Simulation summary

* copper molybdate-III: r²SCAN0 (remark: not the ground state) calculated maximum bandgap in the neighbourhood of the Fermi energy 4.077 eV, calculated energy separation between the highest filled and lowest empty states 4.077 eV, maximum atom-resolved spin moment 0.811 Bohr magnetons
* TiMn<sub>2</sub> (No. 227): PBEsol N(E) within ~0.4 eV of E<sub>F</sub> 1.283 states/eV per atom, degree of spin polarisation around E<sub>F</sub> 12.01 %, maximum atom-resolved spin moment 0.505 Bohr magnetons
* Ni<sub>3</sub>Ag<sub>6</sub>Sb<sub>2</sub> (No. 12): PBEsol mean interatomic distance between antimony and its 12 nearest neighbouring atoms 2.841 angstrom
* Ba2SiSe2S2 (P21/m): MACE-MPA-0 (machine-learned potential) G<sub>H</sub> 7.94 GPa, Hill-averaged Young's modulus 21.77 GPa, largest normal-mode wavenumber at the simulation cell's Brillouin-zone center 489.2 cm^-1, excess enthalpy over a mechanical mixture of P21/m Ba<sub>2</sub>SiSe<sub>4</sub> and P21/m Ba<sub>2</sub>SiS<sub>4</sub> 18.31 meV atom⁻¹, Poisson's ratio ν<sub>H</sub> in the Hill approximation 0.371, polycrystalline longitudinal sound velocity 3.039 km s⁻¹